Task: estimate the scalar-relativistic Hartree-Fock result for a two-atom system of uncharged Ar and Ti in free space (head-on impact, CM-frame energies, lowest electronic state obtained) (remark: not checked against measurements).
Answer: r_min at 1 eV 2.486 angstrom, r_min at 3 eV 2.022 angstrom, r_min at 10 eV 1.650 angstrom, r_min at 30 eV 1.321 angstrom, r_min at 100 eV 0.966 angstrom and r_min at 300 eV 0.720 angstrom

Task: estimate the scalar-relativistic PBE0 result for a two-atom system of uncharged Sr and Tc in free space (head-on impact, CM-frame energies, lowest electronic state obtained) (remark: not checked against measurements).
Answer: r_min at 1000 eV 0.655 angstrom and r_min at 3000 eV 0.4674 angstrom

Q: What does scalar-relativistic r²SCAN give for an isolated pair of neutral Cr and Kr atoms (lowest electronic state found, head-on collision, by centre-of-mass energy) (remark: not checked against measurements)?
A: The r_min at 1000 eV is 0.564 angstrom and the r_min at 3000 eV is 0.3902 angstrom.

Q: What does scalar-relativistic MP2 give for a two-atom system of uncharged Y and Te in free space (head-on impact, CM-frame energies, lowest electronic state obtained) (remark: not checked against measurements)?
A: The r_min at 1 eV is 2.038 angstrom, the r_min at 3 eV is 1.967 angstrom, the r_min at 10 eV is 1.806 angstrom, the r_min at 100 eV is 1.242 angstrom, the r_min at 300 eV is 0.957 angstrom and the r_min at 1000 eV is 0.702 angstrom.

Task: estimate the scalar-relativistic PBE0 result for a two-atom system of uncharged Cd and Sn in free space (head-on impact, CM-frame energies, lowest electronic state obtained) (remark: not checked against measurements).
Answer: r_min at 1 eV 2.191 angstrom, r_min at 3 eV 2.023 angstrom, r_min at 10 eV 1.771 angstrom, r_min at 30 eV 1.515 angstrom, r_min at 100 eV 1.236 angstrom and r_min at 300 eV 0.980 angstrom

Q: What does scalar-relativistic r²SCAN give for a two-atom system of uncharged Rb and Tl in free space (head-on impact, CM-frame energies, lowest electronic state obtained) (remark: not checked against measurements; lacks spin-orbit coupling, which matters here)?
A: The r_min at 1 eV is 2.488 angstrom, the r_min at 3 eV is 2.229 angstrom, the r_min at 10 eV is 1.888 angstrom, the r_min at 30 eV is 1.568 angstrom and the r_min at 100 eV is 1.239 angstrom.

Q: What does scalar-relativistic MP2 give for an isolated pair of neutral Ar and Sr atoms (lowest electronic state found, head-on collision, by centre-of-mass energy) (remark: not checked against measurements; less sure, as one determinant describes the pair poorly)?
A: The r_min at 100 eV is 1.095 angstrom.

Q: What does scalar-relativistic CCSD(T) give for a two-atom system of uncharged O and Na in free space (head-on impact, CM-frame energies, lowest electronic state obtained) (remark: not checked against measurements; less sure, as one determinant describes the pair poorly)?
A: The r_min at 10 eV is 1.174 angstrom.

Task: estimate the scalar-relativistic CCSD(T) result for a two-atom system of uncharged Sr and Y in free space (head-on impact, CM-frame energies, lowest electronic state obtained) (remark: not checked against measurements; less sure, as one determinant describes the pair poorly).
Answer: r_min at 1 eV 2.689 angstrom, r_min at 3 eV 2.291 angstrom and r_min at 10 eV 1.861 angstrom

Task: estimate the scalar-relativistic PBE0 result for an isolated pair of neutral In and Bi atoms (lowest electronic state found, head-on collision, by centre-of-mass energy) (remark: not checked against measurements; lacks spin-orbit coupling, which matters here).
Answer: r_min at 1 eV 2.196 angstrom, r_min at 3 eV 2.048 angstrom, r_min at 10 eV 1.816 angstrom, r_min at 30 eV 1.568 angstrom and r_min at 100 eV 1.287 angstrom

Q: What does scalar-relativistic r²SCAN give for a two-atom system of uncharged B and Pb in free space (head-on impact, CM-frame energies, lowest electronic state obtained) (remark: not checked against measurements; lacks spin-orbit coupling, which matters here)?
A: The r_min at 1 eV is 1.661 angstrom, the r_min at 3 eV is 1.563 angstrom, the r_min at 10 eV is 1.375 angstrom, the r_min at 30 eV is 1.144 angstrom and the r_min at 100 eV is 0.874 angstrom.

Q: What does scalar-relativistic CCSD(T) give for a two-atom system of uncharged S and Rb in free space (head-on impact, CM-frame energies, lowest electronic state obtained) (remark: not checked against measurements)?
A: The r_min at 1000 eV is 0.528 angstrom and the r_min at 3000 eV is 0.3508 angstrom.

Task: estimate the scalar-relativistic PBE0 result for a two-atom system of uncharged V and Rb in free space (head-on impact, CM-frame energies, lowest electronic state obtained) (remark: not checked against measurements).
Answer: r_min at 1000 eV 0.565 angstrom and r_min at 3000 eV 0.3897 angstrom

Q: What does scalar-relativistic MP2 give for a two-atom system of uncharged Ru and Ag in free space (head-on impact, CM-frame energies, lowest electronic state obtained) (remark: not checked against measurements)?
A: The r_min at 1000 eV is 0.697 angstrom.

Q: What does scalar-relativistic Hartree-Fock give for a two-atom system of uncharged Ba and Pt in free space (head-on impact, CM-frame energies, lowest electronic state obtained) (remark: not checked against measurements; lacks spin-orbit coupling, which matters here)?
A: The r_min at 1 eV is 2.057 angstrom, the r_min at 3 eV is 1.954 angstrom, the r_min at 10 eV is 1.754 angstrom, the r_min at 30 eV is 1.534 angstrom and the r_min at 100 eV is 1.271 angstrom.

Q: What does scalar-relativistic CCSD(T) give for a two-atom system of uncharged Zr and In in free space (head-on impact, CM-frame energies, lowest electronic state obtained) (remark: not checked against measurements)?
A: The r_min at 1 eV is 2.229 angstrom, the r_min at 3 eV is 2.058 angstrom, the r_min at 30 eV is 1.518 angstrom and the r_min at 100 eV is 1.201 angstrom.

Q: What does scalar-relativistic PBE0 give for a two-atom system of uncharged Al and Ag in free space (head-on impact, CM-frame energies, lowest electronic state obtained) (remark: not checked against measurements)?
A: The r_min at 1 eV is 1.829 angstrom, the r_min at 3 eV is 1.711 angstrom, the r_min at 10 eV is 1.499 angstrom, the r_min at 30 eV is 1.261 angstrom, the r_min at 100 eV is 1.003 angstrom and the r_min at 300 eV is 0.764 angstrom.

Task: estimate the scalar-relativistic Hartree-Fock result for an isolated pair of neutral Rb and Ir atoms (lowest electronic state found, head-on collision, by centre-of-mass energy) (remark: not checked against measurements; lacks spin-orbit coupling, which matters here).
Answer: r_min at 1 eV 2.394 angstrom, r_min at 3 eV 2.082 angstrom, r_min at 10 eV 1.740 angstrom, r_min at 30 eV 1.466 angstrom and r_min at 100 eV 1.187 angstrom

Task: estimate the scalar-relativistic PBE0 result for an isolated pair of neutral As and Au atoms (lowest electronic state found, head-on collision, by centre-of-mass energy) (remark: not checked against measurements).
Answer: r_min at 1000 eV 0.684 angstrom and r_min at 3000 eV 0.505 angstrom

Task: estimate the scalar-relativistic PBE0 result for a two-atom system of uncharged O and Xe in free space (head-on impact, CM-frame energies, lowest electronic state obtained) (remark: not checked against measurements).
Answer: r_min at 1 eV 1.689 angstrom, r_min at 3 eV 1.546 angstrom, r_min at 10 eV 1.360 angstrom, r_min at 30 eV 1.168 angstrom, r_min at 100 eV 0.936 angstrom and r_min at 300 eV 0.701 angstrom

Task: estimate the scalar-relativistic ωB97M-V result for a two-atom system of uncharged N and Ir in free space (head-on impact, CM-frame energies, lowest electronic state obtained) (remark: not checked against measurements).
Answer: r_min at 300 eV 0.666 angstrom, r_min at 1000 eV 0.4668 angstrom and r_min at 3000 eV 0.3146 angstrom

Q: What does scalar-relativistic Hartree-Fock give for a two-atom system of uncharged Ar and V in free space (head-on impact, CM-frame energies, lowest electronic state obtained) (remark: not checked against measurements)?
A: The r_min at 1000 eV is 0.4773 angstrom and the r_min at 3000 eV is 0.3143 angstrom.

Task: estimate the scalar-relativistic MP2 result for an isolated pair of neutral Sc and Tl atoms (lowest electronic state found, head-on collision, by centre-of-mass energy) (remark: not checked against measurements; lacks spin-orbit coupling, which matters here; less sure, as one determinant describes the pair poorly).
Answer: r_min at 3 eV 2.052 angstrom

Q: What does scalar-relativistic ωB97M-V give for a two-atom system of uncharged B and Nb in free space (head-on impact, CM-frame energies, lowest electronic state obtained) (remark: not checked against measurements)?
A: The r_min at 1 eV is 1.404 angstrom, the r_min at 3 eV is 1.340 angstrom, the r_min at 10 eV is 1.207 angstrom, the r_min at 30 eV is 1.021 angstrom, the r_min at 100 eV is 0.792 angstrom and the r_min at 300 eV is 0.577 angstrom.

Q: What does scalar-relativistic ωB97M-V give for a two-atom system of uncharged Sr and I in free space (head-on impact, CM-frame energies, lowest electronic state obtained) (remark: not checked against measurements)?
A: The r_min at 1 eV is 2.236 angstrom, the r_min at 3 eV is 2.132 angstrom, the r_min at 10 eV is 1.915 angstrom, the r_min at 30 eV is 1.625 angstrom, the r_min at 100 eV is 1.267 angstrom and the r_min at 300 eV is 0.965 angstrom.

Task: estimate the scalar-relativistic r²SCAN result for a two-atom system of uncharged H and Ta in free space (head-on impact, CM-frame energies, lowest electronic state obtained) (remark: not checked against measurements).
Answer: r_min at 300 eV 0.3665 angstrom, r_min at 1000 eV 0.2216 angstrom and r_min at 3000 eV 0.128 angstrom

Q: What does scalar-relativistic PBE0 give for a two-atom system of uncharged C and Na in free space (head-on impact, CM-frame energies, lowest electronic state obtained) (remark: not checked against measurements)?
A: The r_min at 1 eV is 1.574 angstrom, the r_min at 3 eV is 1.457 angstrom, the r_min at 10 eV is 1.177 angstrom, the r_min at 30 eV is 0.875 angstrom, the r_min at 100 eV is 0.619 angstrom and the r_min at 300 eV is 0.4344 angstrom.

Q: What does scalar-relativistic CCSD(T) give for a two-atom system of uncharged Rb and Bi in free space (head-on impact, CM-frame energies, lowest electronic state obtained) (remark: not checked against measurements; lacks spin-orbit coupling, which matters here)?
A: The r_min at 1 eV is 2.572 angstrom, the r_min at 3 eV is 2.296 angstrom, the r_min at 10 eV is 1.932 angstrom, the r_min at 30 eV is 1.613 angstrom and the r_min at 100 eV is 1.273 angstrom.

Q: What does scalar-relativistic ωB97M-V give for the Mg + Mg system (two neutral atoms in free space) (head-on impact, CM-frame energies, lowest electronic state obtained) (remark: not checked against measurements)?
A: The r_min at 1 eV is 2.477 angstrom, the r_min at 3 eV is 2.059 angstrom, the r_min at 10 eV is 1.517 angstrom, the r_min at 30 eV is 1.090 angstrom, the r_min at 100 eV is 0.798 angstrom and the r_min at 300 eV is 0.573 angstrom.

Task: estimate the scalar-relativistic MP2 result for a two-atom system of uncharged Rb and Cd in free space (head-on impact, CM-frame energies, lowest electronic state obtained) (remark: not checked against measurements).
Answer: r_min at 1 eV 2.692 angstrom, r_min at 3 eV 2.290 angstrom, r_min at 10 eV 1.846 angstrom, r_min at 30 eV 1.501 angstrom, r_min at 100 eV 1.176 angstrom and r_min at 300 eV 0.923 angstrom

Task: estimate the scalar-relativistic r²SCAN result for a two-atom system of uncharged Sc and Rb in free space (head-on impact, CM-frame energies, lowest electronic state obtained) (remark: not checked against measurements).
Answer: r_min at 1000 eV 0.555 angstrom and r_min at 3000 eV 0.3831 angstrom

Task: estimate the scalar-relativistic Hartree-Fock result for an isolated pair of neutral Tc and Cd atoms (lowest electronic state found, head-on collision, by centre-of-mass energy) (remark: not checked against measurements).
Answer: r_min at 3000 eV 0.4988 angstrom